Calculated properties

## nickel germanate (Pnma, #62)
r²SCAN+U results
density: 5.65 g/cm³
ΔE vs. competing phases: 48 meV atom⁻¹

## Mg3Mn5O4(BO3)4 (P1, #1)
r²SCAN+U results
density: 3.88 g/cm³
ΔE vs. competing phases: -7 meV atom⁻¹

## Y5Ru2O12 (C2/m)
DFT (r2SCAN) results
density: 5.60 g/cm³
ΔE vs. competing phases: -27 meV atom⁻¹
energy of cohesion: 6.55 eV/atom

## Zr2Nb2In (I4/mmm)
DFT (r2SCAN) results
density: 7.75 g/cm³
ΔE vs. competing phases: 34 meV atom⁻¹
energy of cohesion: 5.49 eV/atom
electronic density of states at the Fermi level N(EF): 0.94 per eV per atom